{"compound": "InGaZnO4 in a low-density amorphous state at 4.75 g/cm³", "system": "In atom (bonded to 6 O at 2.09 to 2.42 Å), defect-free, quenched sample 2", "method": "r2SCAN", "remark": "such values missed their lab check, which had only other elements; a learned potential made the glass", "quadrupole coupling C_Q of ¹¹⁵In [MHz]": -282, "field-gradient asymmetry η": 0.32}